aluminum (space group Fm-3m), (111)[11-2] shear at a constant hydrostatic pressure of 8 GPa, other stress components relaxed, stress and strain relative to the hydrostatic state
functional: r2SCAN
Al–Al distance for the most elongated Al–Al neighbor pair under 0% shear strain: 2.752 Å
Al–Al distance for the most elongated Al–Al neighbor pair under 1.4% shear strain: 2.770 Å
Al–Al distance for the most elongated Al–Al neighbor pair under 3.5% shear strain: 2.798 Å
Al–Al distance for the most elongated Al–Al neighbor pair under 7% shear strain: 2.848 Å
Al–Al distance for the most elongated Al–Al neighbor pair under 10.5% shear strain: 2.902 Å
Al–Al distance for the most elongated Al–Al neighbor pair under 14% shear strain: 2.958 Å